First-principles data

| Crystal | Space group | Case | Functional | Remark | Result |
|---|---|---|---|---|---|
| SrCuO2 | Cmcm | -2% uniaxial strain along [010] | HISS | - | atomic volume 13.6 A^3/atom |
| Ta3W2Mo | Cmmm | -0.5% isotropic strain within the (100) plane | PBEsol | - | mean density of states in a window of roughly ±0.4 eV centred on EF 0.734 states/eV per atom; mean in-plane stress σ∥ (positive = tensile) -1.681 GPa |
| SnTe2 | Fd-3m | - | r2SCAN | - | atomic volume 33.7 A^3/atom |
| AlSe2 | P-1 | - | r2SCAN+D3(BJ) | - | ρ 3.955 g/cm3; mean nearest-neighbor separation 2.358 angstrom; lattice constant a 3.830 angstrom; lattice constant b 5.451 angstrom; cell length c 7.718 angstrom; first-shell ⟨d⟩ at the Se site 2.412 angstrom |
| Ta2MoGe2Si4 | C2 | 9 GPa | r2SCAN | - | atomic volume 14.0 A^3/atom |
| RbTlHg2Sb2 | P-3m1 | - | HSE06 | - | computed energy band gap 0.00 eV |
| ordered Mg0.5Cd0.25Hg0.25Se | I-42m | - | r2SCAN | - | atomic volume 27.7 A^3/atom |
| L12 Pt3Ag | Pm-3m | +2.25% uniaxial strain along [111], other dimensions held | HSE06 | - | mean density of states in a window of roughly ±0.2 eV centred on EF 0.564 states/eV per atom |
| ordered Sr2Ta0.5Nb0.5NO3 | Amm2 | - | HSE06 | - | lowest photon energy hν with α ≥ 10 μm⁻¹ 4.238 eV; R at 589 nm 17.09 %; refractive index at 589 nm 2.386; Im(ñ) at 589 nm 0.217; refractive index at 193 nm 2.242; Im(ñ) at 193 nm 0.843 |
| AgHf2N3 | P-3m1 | in the unit cell of NaHf2N3 | BEEF-vdW | - | computed lowest direct bandgap 2.108 eV |
| COS | R3m | +2% isotropic strain within the (10-10) plane | LDA | - | energy relative to the unstrained structure 0.837 meV/atom; mean in-plane stress σ∥ (positive = tensile) 0.539 GPa |
| WRh2Al | P4/mmm | -1% isotropic strain within the (100) plane | SCAN | - | mean density of states in a window of roughly ±0.2 eV centred on EF 0.237 states/eV per atom; mean Fermi velocity ⟨vF⟩ 7.520 10⁵ m/s; mean in-plane stress σ∥ (positive = tensile) -6.115 GPa |
| SrSnTi2O6 | R3 | - | PBEsol | without LO-TO splitting | maximum zone-center phonon frequency (no LO-TO splitting) 675 1/cm |
| Ti4CoNiAl5 | Pm | -2% biaxial strain in the (010) plane | BLYP | - | mean density of states in a window of roughly ±0.4 eV centred on EF 0.618 states/eV per atom |
| ordered Ga0.2Al0.8P0.2As0.8 | R3m | - | WC | - | computed energy band gap 1.23 eV |
| Sr2RhAl | R3m | - | HSE06 | - | lowest zone-centre optic mode frequency (negative when imaginary) 66.45 1/cm |